r²SCAN predicts that an Au substitutional on Zr in hafnium zirconate in P21, #4 (alloy with an ordered atomic arrangement) has a gold Bader net charge at a total defect charge of +1 of 1.66 e, a gold Bader net charge at a total defect charge of 0 of 1.41 e, a gold Bader net charge at a total defect charge of -1 of 1.22 e, a gold Bader net charge at a total defect charge of -2 of 0.93 e and a gold Bader net charge at a total defect charge of -3 of 0.45 e.